Simulation summary

TaReOsAl (F-43m), (210) surface | r²SCAN | work function: 4.4 eV
BaN2Zr (No. 166) | a learned potential, on a structure that the potential relaxed and DFT didn't | volume of the MLFF-optimized structure without DFT optimization: 15.65 Å3/atom | ΔE_f with both energy and relaxation from an ML potential instead of DFT: -1.292 eV/atom | energy relative to competing phases from a machine-learning potential, on a geometry optimized with the potential but not with DFT: 151 meV atom⁻¹
Co6PdPt (No. 123) | r²SCAN | theoretical density: 11.26 g/cm³ | energy relative to competing phases: 73 meV atom⁻¹ | cohesive energy: 4.76 eV/atom | density of states at the Fermi level: 0.72 per eV per atom
N4NiWZr (No. 62), NM calculation | r²SCAN | calculated band-gap energy: 0.0 eV
CrDyO6Te (No. 163) | r²SCAN+U | shear modulus G: 82 GPa | E-modulus: 211 GPa
La2Mg3N4 (No. 12) | r²SCAN | net magnetization: 0.0 Bohr magnetons per atom
Bi2FeO5 (No. 36) | r²SCAN+U+rVV10 | enthalpy of formation: -1.3 eV/atom
BaMnF4 (barium manganese fluoride) (No. 36) | r²SCAN+U | net magnetization: 0.0 Bohr magnetons per atom
Cl6MnTe (No. 34) | r²SCAN+rVV10 | theoretical density: 3.29 g/cm³ | energy relative to competing phases: 43 meV atom⁻¹ | cohesive energy: 2.81 eV/atom
O3TiV (No. 161) | r²SCAN+U | theoretical density: 4.69 g/cm³ | energy relative to competing phases: 16 meV atom⁻¹
MgSe4V2 (No. 13) | r²SCAN+rVV10 | largest atom-resolved magnetic moment: 1.89 Bohr magnetons | saturation magnetisation μ_0M_s: 0.32 T | min(E_non-FM) − E_FM: 6 meV per magnetic atom
Mn3Fe9O16 (Pm) | r²SCAN+U | mean atomic volume: 11 Å3/atom
CuF4Sr (No. 140) | r²SCAN+U | enthalpy of formation: -3.1 eV/atom
Sr5GeP2 (P21/c) | r²SCAN | net magnetization: 0.0 Bohr magnetons per atom
MnRhO2(SeO3) (Pna21) | r²SCAN+U+rVV10 | largest atom-resolved magnetic moment: 3.44 Bohr magnetons | saturation magnetisation μ_0M_s: 0.00 T | min(E_non-FM) − E_FM: -3 meV per magnetic atom
LiMg3NaS4 (No. 156) | AFQMC on cohesion (against r²SCAN+rVV10) | AFQMC correction to the cohesive energy: -0.07 eV/atom
BiF3Sc2 (No. 63) | r²SCAN+rVV10 | theoretical density: 5.70 g/cm³ | energy relative to competing phases: 113 meV atom⁻¹ | cohesive energy: 5.30 eV/atom | density of states at the Fermi level: 0.04 per eV per atom
CoGe (Pnma) | r²SCAN | mean atomic volume: 13 Å3/atom
NiO6Sc3 (No. 2) | HSE06 | mean atomic volume: 11 Å3/atom
RbK2LiGe3Si (Pmn21) | r²SCAN | calculated band-gap energy: 1.5 eV
Sc9C2S8 (P-1) | r²SCAN | mean atomic volume: 17 Å3/atom
NiTe2Ti (No. 53) | r²SCAN+rVV10 | theoretical density: 6.62 g/cm³ | cohesive energy: 4.38 eV/atom | density of states at the Fermi level: 0.235 per eV per atom
(0 0 1) C11b molybdenum disilicide surface | PBEsol | work function: 4.5 eV [experiment: MoSi2 (I4/mmm): work function = 4.73 eV]
B2CoLuO6 (No. 148) | r²SCAN+U | enthalpy of formation: -2.6 eV/atom
AsCo2Mn (No. 119) | r²SCAN | theoretical density: 8.06 g/cm³ | energy relative to competing phases: 193 meV atom⁻¹ | cohesive energy: 3.94 eV/atom | density of states at the Fermi level: 0.86 per eV per atom
alpha-manganese(II) telluride | r²SCAN+rVV10 | theoretical density: 6.31 g/cm³ | energy relative to competing phases: 12 meV atom⁻¹ | cohesive energy: 3.54 eV/atom [experiment: density = 6 g/cm³ (hexagonal, 298 K), cohesive energy = 585 kJ/mol, or 3.03 eV per atom (heats of formation)]
O6Ti2U (No. 12) | r²SCAN+U | calculated band-gap energy: 1.3 eV
PtGeTe (Pca21) | r²SCAN+rVV10 | net magnetization: 0.0 Bohr magnetons per atom
BaGeSi (No. 62) | HSE06 | calculated direct band gap: 1.32 eV | calculated energy gap including spin-orbit interaction: 1.18 eV
AlAs2Y (No. 38) | r²SCAN+rVV10 | enthalpy of formation: -1.2 eV/atom
AsGaGe14 (No. 216) | r²SCAN | mean atomic volume: 23 Å3/atom
CoPb4Pd5Se4 (No. 10) | r²SCAN | bulk elastic modulus: 63 GPa